DFT results

With DFT (r2SCAN), we obtain for a titanium interstitial defect (Ti_i) in monoclinic hafnia (net spin 1 μB at charge +3 and 0 μB at charge +2) (remark: the spin is unsure; this method missed its lab check) a (3+/2+) thermodynamic transition level above the valence band edge of 2.45 eV and a (3+/2+) thermodynamic transition level below the conduction band edge of 2.14 eV.

With DFT (r2SCAN), we obtain for iron replacing silicon (Fe_Si) in 3C-silicon carbide (in its lowest form at each charge) (remark: the spin is unsure; not checked against measurements) a (+/0) thermodynamic transition level above the valence band edge of 0.66 eV, a pressure coefficient of ε(+1/0) − E_V of 16 meV/GPa and a pressure coefficient of E_C − ε(+1/0) of -19 meV/GPa.